DFT results

When Ru3Ag [P4/mmm] is calculated with DFT-PBE (remark: without LO-TO splitting), the highest zone-center phonon is 198 cm-1.
We ran GW (G0W0 from PBE) on zinc-blende ZnS [F-43m] (+1.5% biaxial strain in the (001) plane) and found that its theoretical smallest direct gap is 3.251 eV. Experimentally, unstrained ZnS (β, F-43m) has a band gap of 3.54 eV (300 K).